{"formula": "α-cristobalite SiO₂(101) slab bearing 4.9 single silanols (≡Si-OH) per square nanometer of surface", "case": "band of the symmetric N-C stretch of CH2 bonded to C and N (mixed with the Si-N stretch of N bonded to two C and Si; C-C stretch of CH3 bonded to C; one mode per cell) at the reacting site after the step O-H* + SiMe3(NEt2) → O-SiMe2(NEt2)* + CH4, lateral cell size 1.6 nm²", "xc": "GGA-PBEsol", "remark": "not checked against measurements; the product may have lower forms", "infrared intensity (per cell, field normal to the surface) [km/mol]": 0.5}